[r2SCAN+rVV10] silicon telluride(0001) surface [P3̄1m, #162]: surface energy σ = 0.16 J/m2
[r²SCAN] Ag₂SiP₂(001) surface [I4̄2d, #122] (remark: perhaps lowered by a distortion): surface energy σ = 0.30 J/m2
[r2SCAN+rVV10] K3Ca2F7 [I4/mmm], (100) surface: surface energy σ = 0.43 J/m2
[r²SCAN] Ir₅Nb(010) surface [Cmmm, #65]: surface energy σ = 2.85 J/m2